Computed values

hexagonal ordered FeSn₀.₅Ge₀.₅ (space group P6̄m2, #187) was studied in DFT (PBEsol), where its N(E) within ~0.4 eV of E_F equals 0.829 states/eV per atom, its degree of spin polarisation around E_F equals -41.09 % and its largest on-site spin moment equals 1.582 μ_B.
Within DFT (PBEsol), orthorhombic B₄MnNb (space group Pmmm, #47) (+3% uniaxial strain parallel to [010]) is found to have a N(E) within ~0.4 eV of E_F of 0.418 states/eV per atom, a largest on-site spin moment of 2.095 μ_B, a total energy per atom referenced to zero strain of 8.756 meV/atom and a tension-positive uniaxial stress of 10.67 GPa.
Within WC, a nanosheet of Cl (elemental chlorine) is found to have a N(E) within ~0.4 eV of E_F of 0.413 states/eV per atom.
Within DFT (PBEsol), monoclinic HfO₈Ti₂W (space group Pm, #6) is found to have a N(E) within ~0.4 eV of E_F of 0.471 states/eV per atom.
tetragonal Al₆Ni₂PtRh₃ (space group P4mm, #99) was studied in AM05, where its N(E) within ~0.4 eV of E_F equals 0.389 states/eV per atom.
tetragonal C₃Hf₄N₄Zr₃ (space group I4mm, #107) was studied in DFT (PBE), where its N(E) within ~0.4 eV of E_F equals 0.237 states/eV per atom.
hexagonal ordered LiTa₀.₅Nb₀.₅PI (space group P6̄m2, #187) was studied in DFT (PBEsol), where its N(E) within ~0.4 eV of E_F equals 0.612 states/eV per atom.
trigonal O₉RuSr₃TiZr (space group P3m1, #156) (-1.6% uniaxial strain parallel to [0001]) was studied in DFT (PBEsol) (remark: doubtful: the average over energy may be far from the value at the Fermi level itself, and can even change the other way), where its N(E) within ~0.4 eV of E_F equals 0.208 states/eV per atom and its degree of spin polarisation around E_F equals -53.81 %.
Within PW91, orthorhombic Co₂Hf₃Si₃ (space group Cmcm, #63) (+2% biaxial strain parallel to (001)) is found to have a N(E) within ~0.4 eV of E_F of 0.723 states/eV per atom.
monoclinic CN₃Ti₈ (space group P2/m, #10) (+3% uniaxial strain parallel to [010]) was studied in DFT (PBEsol), where its N(E) within ~0.4 eV of E_F equals 0.567 states/eV per atom, its total energy per atom referenced to zero strain equals 12.41 meV/atom and its tension-positive uniaxial stress equals 10.66 GPa.
orthorhombic Cr₃O₈Si (space group Pmmm, #47) (+2.4% strain along the [001] axis, no transverse cell relaxation) was studied in DFT (PBE), where its N(E) within ~0.4 eV of E_F equals 0.325 states/eV per atom, its degree of spin polarisation around E_F equals 99.50 %, its largest on-site spin moment equals 1.791 μ_B, its total energy per atom referenced to zero strain equals 7.359 meV/atom and its tension-positive uniaxial stress equals 10.36 GPa.
Within DFT (PBEsol), orthorhombic Ge₈Mo₂NbW (space group Pmmm, #47) is found to have a N(E) within ~0.4 eV of E_F of 0.292 states/eV per atom.